Crystal; Space group; System; Method; Intraband plasma frequency [eV]
SrHg2IF; P4/nmm; -; r²SCAN, from the optical spectrum; 1.79
In2Hg2Mg4Te; #139; -; r²SCAN, from the optical spectrum; 6.59
Hg9O2; C2/m; -; r²SCAN+rVV10, from the optical spectrum; 3.86
BiTaS2; P-6m2; -; r²SCAN+rVV10, from the optical spectrum; 5.39
TaHg4Cl6; #63; -; r²SCAN+rVV10, from the optical spectrum; 3.92
TiScN2; #141; wavelength: 555, thickness: 200; PBEsol, from the optical spectrum; 5.63
Zn3F7; #65; wavelength: 633, thickness: 10; PBEsol, from the optical spectrum; 2.02
PdBaP; #194; -; r²SCAN, from the optical spectrum; 4.42
CrB-type scandium monosilicide; -; -; r²SCAN, from the optical spectrum; 4.00
L21 InPd2Sc; -; -; r²SCAN, from the optical spectrum; 5.90
Zn2Ni2Ca; #139; wavelength: 633, thickness: 10; PBEsol, from the optical spectrum; 4.70
LiGe; #141; -; r²SCAN, from the optical spectrum; 6.75